Within r²SCAN, Fe2Co in P-3m1 is found to have a colour CIELAB (L*) of 79, a colour CIELAB (a*) of 0.00, a colour CIELAB (b*) of 2 and a colour CIELAB (C*) of 2.

Within r²SCAN, Hf2RuAu in P4/mmm is found to have a colour CIELAB (L*) of 73, a colour CIELAB (a*) of 4, a colour CIELAB (b*) of 7 and a colour CIELAB (C*) of 8.

Within r²SCAN, Cu₇ZnAl₄ in P1̄ is found to have a colour CIELAB (L*) of 83, a colour CIELAB (a*) of 0.00, a colour CIELAB (b*) of 2 and a colour CIELAB (C*) of 2.

Within r²SCAN, RhIrPt in I4mm is found to have a colour CIELAB (L*) of 91, a colour CIELAB (a*) of -1, a colour CIELAB (b*) of 2 and a colour CIELAB (C*) of 2.

Within r²SCAN, Zr₆MnGe₂ in P6̄2m is found to have a colour CIELAB (L*) of 77, a colour CIELAB (a*) of 1, a colour CIELAB (b*) of 3 and a colour CIELAB (C*) of 3.

AgPdSe₄ in P2/m was studied in r²SCAN, where its colour CIELAB (L*) equals 79, its colour CIELAB (a*) equals -2, its colour CIELAB (b*) equals 2 and its colour CIELAB (C*) equals 3.

Within r²SCAN, HfNb₂Ga₄ in I4/mmm is found to have a colour CIELAB (L*) of 74, a colour CIELAB (a*) of 5, a colour CIELAB (b*) of -3 and a colour CIELAB (C*) of 6.

TmAu₃ in Pmmn was studied in r²SCAN, where its colour CIELAB (L*) equals 82, its colour CIELAB (a*) equals 0.00, its colour CIELAB (b*) equals 12 and its colour CIELAB (C*) equals 12.

VCo₆Ga in P4/mmm was studied in r²SCAN, where its colour CIELAB (L*) equals 84, its colour CIELAB (a*) equals -1, its colour CIELAB (b*) equals 6 and its colour CIELAB (C*) equals 6.

ScNi₅In₇ in Imm2 was studied in r²SCAN, where its colour CIELAB (L*) equals 78, its colour CIELAB (a*) equals -3, its colour CIELAB (b*) equals -1 and its colour CIELAB (C*) equals 3.

Pd2ZrIn in P63/mmc was studied in r²SCAN, where its colour CIELAB (L*) equals 76, its colour CIELAB (a*) equals -7, its colour CIELAB (b*) equals 2 and its colour CIELAB (C*) equals 8.

Within r²SCAN, Sc₆RhAs₂ in P6̄2m is found to have a colour CIELAB (L*) of 68, a colour CIELAB (a*) of 9, a colour CIELAB (b*) of 4 and a colour CIELAB (C*) of 9.

Y5Pd4Ga in P4/mmm was studied in r²SCAN, where its colour CIELAB (L*) equals 76, its colour CIELAB (a*) equals -1, its colour CIELAB (b*) equals 10 and its colour CIELAB (C*) equals 10.

Within r²SCAN, La₄NiIn in C2/c is found to have a colour CIELAB (L*) of 82, a colour CIELAB (a*) of 0.00, a colour CIELAB (b*) of 3 and a colour CIELAB (C*) of 3.

SrNi4Sn6 in I-42m was studied in r²SCAN, where its colour CIELAB (L*) equals 79, its colour CIELAB (a*) equals -1, its colour CIELAB (b*) equals 0.00 and its colour CIELAB (C*) equals 1.

Within r²SCAN, MgNiRh in Imma is found to have a colour CIELAB (L*) of 84, a colour CIELAB (a*) of 2, a colour CIELAB (b*) of 3 and a colour CIELAB (C*) of 4.

Ti3Zn4Al2 in C2/m was studied in r²SCAN, where its colour CIELAB (L*) equals 72, its colour CIELAB (a*) equals 3, its colour CIELAB (b*) equals 5 and its colour CIELAB (C*) equals 6.

Within r²SCAN, Sr2Au6ZnGe in C2/m is found to have a colour CIELAB (L*) of 83, a colour CIELAB (a*) of 3, a colour CIELAB (b*) of 1 and a colour CIELAB (C*) of 3.

LaCuZnSi2 in I-4m2 was studied in r²SCAN, where its colour CIELAB (L*) equals 77, its colour CIELAB (a*) equals 1, its colour CIELAB (b*) equals -2 and its colour CIELAB (C*) equals 3.

Within r2SCAN+rVV10, CsBeP in P4/nmm is found to have a colour CIELAB (L*) of 50, a colour CIELAB (a*) of -6, a colour CIELAB (b*) of -1 and a colour CIELAB (C*) of 6.

Within r²SCAN, TaNb2B4 in Immm is found to have a colour CIELAB (L*) of 76, a colour CIELAB (a*) of 1, a colour CIELAB (b*) of 2 and a colour CIELAB (C*) of 2.

Within r²SCAN, Sr₆Ag₂Ga in Fmmm is found to have a colour CIELAB (L*) of 86, a colour CIELAB (a*) of -6, a colour CIELAB (b*) of 24 and a colour CIELAB (C*) of 24.

Within r²SCAN, Hf₂In₃ in P4/m is found to have a colour CIELAB (L*) of 77, a colour CIELAB (a*) of 1, a colour CIELAB (b*) of -1 and a colour CIELAB (C*) of 2.

Y₂AuB₂ in Cmmm was studied in r²SCAN, where its colour CIELAB (L*) equals 69, its colour CIELAB (a*) equals 5, its colour CIELAB (b*) equals 3 and its colour CIELAB (C*) equals 6.